## B20 CoSi in P213, +3% biaxial strain in the (001) plane
PET-MAD-S 1.6 (machine-learned potential) results
energy relative to the unstrained cell: 22.16 meV/atom
mean in-plane stress, positive in tension: 10.64 GPa

## In₂MnSnTe₄ in I4̄2m, tetragonal, (001) in-plane biaxial strain of +1.6%, no out-of-plane cell relaxation
MACE-MPA-0 (machine-learned potential) results
energy relative to the unstrained cell: 1.575 meV/atom
mean in-plane stress, positive in tension: 0.469 GPa